Calculated properties

DFT-PBEsol predicts that a neutral rhodium vacancy (VRh) (4-fold site) in tetragonal GaRh5S8 (space group I-4m2) (28-atom cell) has a density of states within about 0.4 eV of the Fermi level of 0.440 states/eV per atom. DFT (LDA) predicts that trigonal N3Ta2W (space group P31m) (remark: doubtful: the cell's symmetry or starting geometry may have kept it from a lower structure) has a density of states within about 0.4 eV of the Fermi level of 0.525 states/eV per atom. DFT-PBEsol gives a neutral magnesium vacancy (VMg) in hexagonal Ag2Mg3Sr (space group P6/mmm) (36-atom cell) a density of states within about 0.4 eV of the Fermi level of 0.516 states/eV per atom. optB88-vdW predicts that orthorhombic Ga2IrLaPt (space group Cmme) has a density of states within about 0.4 eV of the Fermi level of 0.507 states/eV per atom. DFT (r2SCAN) gives a germanium-for-indium substitution (GeIn) (6-fold site) in tetragonal In3S4 (space group I41/amd) (1 in 12) a density of states within about 0.4 eV of the Fermi level of 0.270 states/eV per atom. hybrid DFT (HSE06) predicts that a neutral tantalum vacancy (VTa) (14-fold site) in tetragonal Cu2Ta3 (space group I4/mmm) (25-atom cell) has a density of states within about 0.4 eV of the Fermi level of 0.444 states/eV per atom. DFT (LDA) predicts that tetragonal ordered W2.5Mo0.5Al (space group P-4m2) has a density of states within about 0.4 eV of the Fermi level of 0.416 states/eV per atom. vdW-DF2 gives a neutral iridium-on-nickel antisite (IrNi) (site 6 of 7) in orthorhombic GaIrNi14 (space group Amm2) (48-atom cell) a density of states within about 0.4 eV of the Fermi level of 1.532 states/eV per atom, a spin polarisation near the Fermi level of -35.82 %, a net spin moment of the cell of 18.89 μB and a largest spin moment on one atom of 0.595 μB. r2SCAN-L gives hexagonal GaPtTi (space group P63/mmc) a density of states within about 0.4 eV of the Fermi level of 0.670 states/eV per atom. DFT (r2SCAN) gives orthorhombic GaIn6Mg5 (space group Immm) a density of states within about 0.4 eV of the Fermi level of 0.367 states/eV per atom. r2SCAN+D3(BJ) gives a neutral Hf-on-Mo antisite in Hf2MoN3 (space group P-6m2) (48-atom cell) a density of states within about 0.4 eV of the Fermi level of 0.470 states/eV per atom. DFT (r2SCAN) predicts that substitutional cadmium (CdZn) (site 1 of 2) in rhombohedral zinc (space group R-3m) (8.33% Cd) (remark: doubtful: the result may owe much to the strain of another method's geometry) has a density of states within about 0.4 eV of the Fermi level of 0.192 states/eV per atom. optB88-vdW predicts that cubic AuInSn (space group F-43m) (remark: doubtful) has a density of states within about 0.4 eV of the Fermi level of 0.352 states/eV per atom. hybrid DFT (HSE06) gives Zr substituting for V in TaVGe (space group Pnma) (25% Zr) a density of states within about 0.4 eV of the Fermi level of 0.269 states/eV per atom. DFT-PBEsol gives a neutral La-on-In antisite (12-fold site) in LaAuIn5 (space group P4/mmm) (28-atom cell) a density of states within about 0.4 eV of the Fermi level of 0.442 states/eV per atom. hybrid DFT (HSE06) predicts that SrCa3Ag4 (space group Pmm2) has a density of states within about 0.4 eV of the Fermi level of 0.465 states/eV per atom. OFR2 predicts that a tin-for-zirconium substitution (SnZr) in cubic AlO6Sr2Zr (space group Fm-3m) (1 in 4) has a density of states within about 0.4 eV of the Fermi level of 0.486 states/eV per atom. DFT-PBEsol gives tetragonal MnPd3Pt4 (space group I4/mmm) a density of states within about 0.4 eV of the Fermi level of 1.186 states/eV per atom, a spin polarisation near the Fermi level of 18.15 % and a largest spin moment on one atom of 3.690 μB. hybrid DFT (HSE06) gives a neutral sulfur-on-selenium antisite (SSe) (site 2 of 5) in a sheet of Hf2SSe5Ta (27-atom cell) (remark: doubtful) a density of states within about 0.4 eV of the Fermi level of 0.292 states/eV per atom. vdW-DF2 predicts that orthorhombic Cu5NiPt2 (space group Pbam) has a density of states within about 0.4 eV of the Fermi level of 0.706 states/eV per atom. r2SCAN+SOC predicts that a zinc-for-magnesium substitution (ZnMg) in orthorhombic CuMgS4Sn (space group Imma) (1 in 4) has a density of states within about 0.4 eV of the Fermi level of 0.636 states/eV per atom. vdW-DF-cx gives monoclinic SSe7Ta2W2 (space group Pm) a density of states within about 0.4 eV of the Fermi level of 0.488 states/eV per atom. DFT-PBEsol predicts that an indium-for-titanium substitution (InTi) in Cu3Au-type Ir3Ti (1 in 8) has a density of states within about 0.4 eV of the Fermi level of 0.758 states/eV per atom. DFT-PBEsol predicts that Cr substituting for Mn in MnFe4B2P (space group Fmmm) (1 in 4) has a density of states within about 0.4 eV of the Fermi level of 0.906 states/eV per atom, a spin polarisation near the Fermi level of -17.61 %, a net spin moment of the cell of 29.2 μB and a largest spin moment on one atom of 1.938 μB.